DFT results

PtSn<sub>3</sub>S<sub>8</sub> (R-3m), sheet, N = 2 layers by DFT-LDA -> electron affinity 5.16 eV
SrGeN<sub>2</sub>(001) slab (P2<sub>1</sub>/c), thickness t = 5.2 Å by SCAN+rVV10 -> electron affinity 1.84 eV
ZnMgSe<sub>2</sub>(110) slab (I-42d), thickness t = 4.1 Å by r2SCAN meta-GGA -> electron affinity 3.10 eV
Cs2PdH2 (Pnnm), (001) surface, 16.3 Å film by DFT-LDA -> electron affinity 1.54 eV
KGaPo2 (I4/mcm), (101) surface, 5.5 Å film by WC -> electron affinity 2.65 eV
Al<sub>5</sub>P<sub>2</sub>As<sub>2</sub>Sb(11-20) slab (R3m), thickness t = 4.0 Å by DFT-LDA -> electron affinity 3.83 eV
NaLiZnSe2 (C2/m), (010) surface, 8.1 Å film by HSE12+SOC -> electron affinity 2.59 eV
Al<sub>2</sub>In<sub>2</sub>PSb<sub>3</sub>(010) slab (Cm), thickness t = 8.7 Å by r2SCAN meta-GGA -> electron affinity 3.91 eV
BaCaO2 (Pnma, orthorhombic), (010) face, film 9.2 angstroms in thickness by r2SCAN meta-GGA -> electron affinity 0.78 eV
γ-TeO<sub>2</sub>(100) slab, thickness t = 4.3 Å by r2SCAN+D4 -> electron affinity 2.22 eV
Ge<sub>2</sub>Sb<sub>2</sub>Se<sub>5</sub> (P-3m1), sheet, N = 2 layers by HSE06@PBE -> electron affinity 4.55 eV
SnI<sub>2</sub> (C2/m), sheet, 1 ML by MGGAC -> electron affinity 3.49 eV
ZrTeS<sub>4</sub>, sheet by DFT-LDA -> electron affinity 5.13 eV
Ca6SeTe5 (C2/m), (010) surface, 13.2 Å film by r2SCAN meta-GGA -> electron affinity 2.82 eV
ZrO<sub>2</sub>(010) slab (C2/m), thickness t = 16.3 Å by HISS+SOC -> electron affinity 1.92 eV; vs experiment: ZrO2 (phase not stated): electron affinity 2.07 eV
BaNiO3 (P63mc, hexagonal), (11-20) face, film 5.6 angstroms in thickness by DFT (PBEsol) -> electron affinity 3.56 eV
Ga<sub>2</sub>BN<sub>3</sub>(100) slab (Imm2), thickness t = 4.4 Å by HLE17 -> electron affinity 4.87 eV
Ti<sub>2</sub>ScKO<sub>6</sub>(001) slab (C2/c), thickness t = 11.7 Å by DFT (PBEsol) -> electron affinity 2.49 eV
RuK<sub>2</sub>Cl<sub>4</sub>Br<sub>2</sub>(101) slab (I4/mmm), thickness t = 11.4 Å by HSE06 hybrid DFT -> electron affinity 5.20 eV
β-Ca<sub>3</sub>N<sub>2</sub>(10-10) slab, thickness t = 7.1 Å by DFT-LDA -> electron affinity 0.92 eV
SnS(110) slab (I4/m), thickness t = 11.8 Å by LAK -> electron affinity 3.79 eV; vs experiment: SnS (Pnma): electron affinity 3.65 eV (single crystal, 300 K, XPS and IPES)
CaCs<sub>2</sub>Cl<sub>2</sub>I<sub>2</sub>(100) slab (I4/mmm), thickness t = 10.8 Å by DFT (PBEsol) -> electron affinity 1.53 eV
VSe<sub>2</sub>H, neutral Se vacancy (Vac<sub>Se</sub>) in a sheet, 48-atom host supercell by HISS -> electron affinity 4.55 eV
Cd2HgZn2Se5 (R3m), (11-20) surface, 4.2 Å film by DFT (PBEsol) -> electron affinity 3.86 eV